First-principles data

crystal, space group, theory, rigidity modulus [GPa], elastic modulus [GPa]
hexagonal Ca3 Ge2 In3 Pt1, P-62m, r2SCAN, 45, 110